DFT results

crystal  space group  method  result
orthorhombic MnAgZn$_{3}$  Cmcm, no. 63  r2SCAN  average QTAIM atomic volume of Mn 13.4 Å^3; average QTAIM atomic volume of Ag 17.2 Å^3; average QTAIM atomic volume of Zn 14.6 Å^3
V3F10  Pmma  r²SCAN+U  average QTAIM atomic volume of V 7.2 Å^3; average QTAIM atomic volume of F 13.2 Å^3
cubic CaPt$_{4}$Tl  F$\bar{4}$3m, no. 216  r2SCAN  average QTAIM atomic volume of Ca 12.4 Å^3; average QTAIM atomic volume of Pt 19.6 Å^3; average QTAIM atomic volume of Tl 20.7 Å^3
monoclinic Y$_{6}$Se$_{3}$S$_{2}$  C2/m, no. 12  r2SCAN  average QTAIM atomic volume of Y 19.4 Å^3; average QTAIM atomic volume of Se 31.3 Å^3; average QTAIM atomic volume of S 27.6 Å^3
hexagonal Au$_{2}$Ga$_{2}$Al  P6$_{3}$/mmc, no. 194  r2SCAN  average QTAIM atomic volume of Au 26.4 Å^3; average QTAIM atomic volume of Ga 15.4 Å^3; average QTAIM atomic volume of Al 9.1 Å^3
K₄EuP₂S₈  Ibam  r²SCAN+rVV10  average QTAIM atomic volume of K 21.3 Å^3; average QTAIM atomic volume of Eu 20.3 Å^3; average QTAIM atomic volume of P 9.9 Å^3; average QTAIM atomic volume of S 31.8 Å^3
orthorhombic ordered Cs$_{0.75}$Na$_{0.25}$Si  Cmcm, no. 63  r2SCAN  average QTAIM atomic volume of Cs 40.7 Å^3; average QTAIM atomic volume of Na 10.6 Å^3; average QTAIM atomic volume of Si 36.9 Å^3
orthorhombic Y$_{2}$OSe$_{2}$  Ibam, no. 72  r2SCAN  average QTAIM atomic volume of Y 14.4 Å^3; average QTAIM atomic volume of O 13.7 Å^3; average QTAIM atomic volume of Se 32.0 Å^3
monoclinic C$_{15}$H$_{10}$F$_{2}$N$_{2}$O$_{5}$  Pc, no. 7  r²SCAN+rVV10  average QTAIM atomic volume of C 9.2 Å^3; average QTAIM atomic volume of H 5.6 Å^3; average QTAIM atomic volume of O 15.4 Å^3; average QTAIM atomic volume of N 10.4 Å^3; average QTAIM atomic volume of F 14.1 Å^3
rhombohedral Cs$_{2}$AcIO$_{6}$  R$\bar{3}$m, no. 166  r2SCAN  average QTAIM atomic volume of Cs 33.5 Å^3; average QTAIM atomic volume of Ac 22.9 Å^3; average QTAIM atomic volume of I 8.5 Å^3; average QTAIM atomic volume of O 16.0 Å^3
monoclinic Hg$_{3}$Tl$_{4}$O$_{2}$  C2/m, no. 12  r²SCAN+rVV10  average QTAIM atomic volume of Hg 30.8 Å^3; average QTAIM atomic volume of Tl 26.0 Å^3; average QTAIM atomic volume of O 13.8 Å^3
triclinic C$_{12}$H$_{11}$Fe$_{2}$NO$_{8}$S$_{2}$  P$\bar{1}$, no. 2  r²SCAN+rVV10  average QTAIM atomic volume of N 10.2 Å^3; average QTAIM atomic volume of H 6.5 Å^3; average QTAIM atomic volume of Fe 9.5 Å^3; average QTAIM atomic volume of C 8.9 Å^3; average QTAIM atomic volume of O 18.9 Å^3; average QTAIM atomic volume of S 22.9 Å^3
MgNiCu  Imma  r2SCAN  average QTAIM atomic volume of Mg 5.9 Å^3; average QTAIM atomic volume of Ni 17.7 Å^3; average QTAIM atomic volume of Cu 16.6 Å^3
tetragonal germanium selenide  I4/m, no. 87  r²SCAN+rVV10  average QTAIM atomic volume of Ge 25.7 Å^3; average QTAIM atomic volume of Se 29.6 Å^3
monoclinic MnAu$_{6}$Ga  C2/m, no. 12  r2SCAN  average QTAIM atomic volume of Mn 11.2 Å^3; average QTAIM atomic volume of Au 18.9 Å^3; average QTAIM atomic volume of Ga 12.5 Å^3
trigonal BiNiSe  P3m1, no. 156  r²SCAN+rVV10  average QTAIM atomic volume of Bi 25.9 Å^3; average QTAIM atomic volume of Ni 12.7 Å^3; average QTAIM atomic volume of Se 23.5 Å^3
hexagonal Au$_{2}$ZnGa$_{2}$  P6$_{3}$/mmc, no. 194  r2SCAN  average QTAIM atomic volume of Au 23.8 Å^3; average QTAIM atomic volume of Zn 14.0 Å^3; average QTAIM atomic volume of Ga 15.7 Å^3
cubic HfPtCu$_{4}$  F$\bar{4}$3m, no. 216  r2SCAN  average QTAIM atomic volume of Hf 12.7 Å^3; average QTAIM atomic volume of Pt 20.4 Å^3; average QTAIM atomic volume of Cu 11.6 Å^3
tetragonal SrCoRhAs$_{2}$  I$\bar{4}$m2, no. 119  r2SCAN  average QTAIM atomic volume of Sr 18.9 Å^3; average QTAIM atomic volume of Co 13.3 Å^3; average QTAIM atomic volume of Rh 18.9 Å^3; average QTAIM atomic volume of As 22.9 Å^3
tetragonal NiPt$_{3}$Cu$_{2}$  P4/mmm, no. 123  r2SCAN  average QTAIM atomic volume of Ni 9.7 Å^3; average QTAIM atomic volume of Pt 16.8 Å^3; average QTAIM atomic volume of Cu 10.2 Å^3
tetragonal ZrTa$_{4}$Mn$_{5}$  P4/mmm, no. 123  r2SCAN  average QTAIM atomic volume of Zr 13.8 Å^3; average QTAIM atomic volume of Ta 14.7 Å^3; average QTAIM atomic volume of Mn 14.4 Å^3
orthorhombic ErCd$_{3}$  Cmcm, no. 63  r2SCAN  average QTAIM atomic volume of Er 18.1 Å^3; average QTAIM atomic volume of Cd 24.4 Å^3
2H-barium nickelate  -  r²SCAN+U  average QTAIM atomic volume of Ba 22.5 Å^3; average QTAIM atomic volume of Ni 6.5 Å^3; average QTAIM atomic volume of O 12.3 Å^3
tetragonal RbTlSe$_{2}$  I4/mcm, no. 140  r²SCAN+rVV10  average QTAIM atomic volume of Rb 26.0 Å^3; average QTAIM atomic volume of Tl 24.8 Å^3; average QTAIM atomic volume of Se 35.6 Å^3